Calculated properties

[r²SCAN] O vacancy with 2 added H atoms near the monoclinic HfO2(001)/amorphous SiO2 interface, 5.9 Å inside the m-HfO2 layer, measured from interface 1 (remark: one site in one model; one charge is only metastable; the passivant doesn't stay bonded at the defect; its depth differs with its charge; the same calculation in HSE06 missed its lab check): ε(+3/+2) − E_VBM (monoclinic HfO2) = -0.77 eV